| compound | space group | case | theory | remark | computed widest gap near the Fermi level [eV] | computed gap between filled and empty levels [eV] | experiment |
|---|---|---|---|---|---|---|---|
| Pb7S3Se3Te | P1 | neutral Te interstitial, 28-atom cell | HSE06 | - | 0.697 | 0.697 | - |
| La2PbI2 | R-3m | neutral La-site vacancy (V_La), 35-atom supercell | DSH | doubtful | 0.272 | 0.272 | - |
| Ag2S | Cmcm | - | PBEsol | - | 0.954 | 0.954 | Ag2S (α, acanthite, P21/c): band gap 0.9 eV (300 K, direct) |
| CaTeO4 | I41/a | neutral Ca interstitial (Ca_i), 24-atom supercell | HSE06@PBE | - | 3.370 | 3.370 | - |